Simulation summary

intermetallic Sc3Pt2Zn in P4/mmm / HISS / bulk modulus: 117 GPa
La2PTe in R-3m / HSE06 / bulk modulus: 67 GPa
strontium barium lead sulfide (Sr2BaPbS4) in P2/m / PBEsol / bulk modulus: 53 GPa
Na2SnGeCl6 in R3 / PBEsol / bulk modulus: 10 GPa
zinc aluminum tin arsenide (ZnAl2SnAs4) in I-42m / PET-OMat-S (machine-learned potential) / bulk modulus: 59 GPa
Pd9Al2Sn in P-3m1 / HSE06 / bulk modulus: 169 GPa
Cu2TeI5Br in P1 / PET-OMat-S+D3(BJ) (machine-learned potential) / bulk modulus: 18 GPa
magnesium cadmium zinc selenide (MgCdZnSe3) in R3m / SevenNet-l3i5+D3(BJ) (machine-learned potential) / bulk modulus: 51 GPa